Calculated properties

Ti3MoCo2Si2Ge (space group Pm); r2SCAN meta-GGA (remark: doubtful: the cell and its end members may not have kept one structure); ΔE_mix vs. Amm2 Ti3MoCo2Si3 and Amm2 Ti3MoCo2Ge3: -18.75 meV atom⁻¹